DFT results

Task: estimate the r2SCAN result for the (100) face of Sc2MnGe2 (P4/mbm) (6.5 Å film) (remark: not the ground state; doubtful).
Answer: electron spin polarization in an energy window around EF -10.57 %

Q: What does HSE12s give for the (100) face of Co2NiCu (I-4m2) (5.3 Å film) (remark: doubtful)?
A: The electron spin polarization in an energy window around EF is 3.71 %.

Q: What does r2SCAN give for a neutral C interstitial in VNbMo2O10 (P4mm) (28-atom cell) (remark: doubtful)?
A: The electron spin polarization in an energy window around EF is -22.53 % and the total spin magnetic moment of the cell is 0.453 μB.

Q: What does r2SCAN give for DyAgSn (P63mc)?
A: The electron spin polarization in an energy window around EF is -91.77 % and the largest local spin magnetic moment μ_spin is 4.838 μB.

Q: What does HSE06 give for Al at the Ni position (Al(Ni)) in MnNiSn (F-43m) (1 in 8)?
A: The electron spin polarization in an energy window around EF is -13.11 %, the total spin magnetic moment of the cell is 32 μB and the largest local spin magnetic moment μ_spin is 4.149 μB.

Q: What does HISS give for the (110) face of Co3PdNi2 (P4/mmm) (5.3 Å film)?
A: The electron spin polarization in an energy window around EF is 32.65 %.

Task: estimate the optB88-vdW result for Ti4Nb4Mo4CoCu3 (P-43m) (remark: doubtful: the smearing may have much effect on the result).
Answer: electron spin polarization in an energy window around EF -0.65 % and largest local spin magnetic moment μ_spin 0.485 μB

Task: estimate the HISS result for a neutral Co vacancy (16-fold site) in HfCo5 (F-43m) (24-atom cell) (remark: doubtful: the run may have ended in a false, metastable or unconverged electronic or spin state).
Answer: electron spin polarization in an energy window around EF 6.56 %, total spin magnetic moment of the cell 29.05 μB and largest local spin magnetic moment μ_spin 1.959 μB